Compound, Case, Theory, Result
an isolated pair of neutral Kr and Cd atoms, lowest electronic state found, scalar-relativistic r2SCAN, highest occupied orbital eigenvalue εH at 2.2 Å -4.48 eV; highest occupied orbital eigenvalue εH at 2.4 Å -4.76 eV; highest occupied orbital eigenvalue εH at 2.6 Å -5.02 eV; highest occupied orbital eigenvalue εH at 2.8 Å -5.24 eV; highest occupied orbital eigenvalue εH at 3 Å -5.42 eV; highest occupied orbital eigenvalue εH at 3.25 Å -5.58 eV
gaseous SiCl4(NHMe2), -, PBE0-D3(BJ), "electric dipole moment 6.41 D; E_HOMO -8.06 eV; computed HOMO/LUMO gap, ΔEH-L 7.27 eV; zero-point vibrational energy (ZPVE) 273.3 kJ mol⁻¹; standard entropy S° at 298 K 438 J/(mol K); ω of the strongest IR band (harmonic) 473 cm^-1"